DFT results

Be2AlSi3O5N3 (Pm) by hybrid DFT (HSE06) -> computed VBM–CBM gap 5.12 eV
Sr7Pb2Be6Ti8O31 (P2) by DFT (r2SCAN) -> shear modulus 86 GPa, Young's modulus E 218 GPa
CsLu(SeO3)Br2 (P21/c) by hybrid DFT (HSE06) -> V/N 26.8 Å^3/atom
Ba3Cu2O5 (Cmcm) by r²SCAN+U -> enthalpy of formation -2.09 eV/atom